Compound, System, Method, Remark, Ru 3d5/2 core-level binding energy relative to E_F (calibrated against one experimental peak) [eV], Binding energy offset of the ruthenium 3d5/2 photoemission peak from the substrate's own peak [eV]
bare Ru(0001), "Ru atom (in C5H5Ru; bonded to 5 C, and to 3 Ru of the surface) of the adsorbed product of the step RuCp2 → Ru(C5H5)* + C5H5*, coverage 0.99 per nm²", RPBE ΔSCF on r²SCAN+rVV10 geometries, "its lab check passed, but had no case like this; the product may have lower forms; less sure for a transition metal in a compound", 279.79, -0.21